Within r2SCAN, Sb-121 Mossbauer data on monoclinic manganese antimonide (Mn4Sb3) (space group C2/m) is found to have an average isomer shift relative to InSb of 0.47 mm/s. Within r2SCAN+rVV10, the 121Sb Mössbauer spectrum of Y6Sb3AsS2 (space group C2/m) is found to have an average isomer shift relative to InSb of 1.60 mm/s. Sb-121 Mossbauer data on tetragonal lanthanum platinum copper antimonide (La2Pt4CuSb3) (space group P-4m2) was studied in r2SCAN, where its average isomer shift relative to InSb equals 2.20 mm/s. Sb-121 Mossbauer data on tetragonal ordered YSb0.8P0.2 (space group I4/mmm) was studied in r2SCAN+rVV10, where its average isomer shift relative to InSb equals 1.43 mm/s.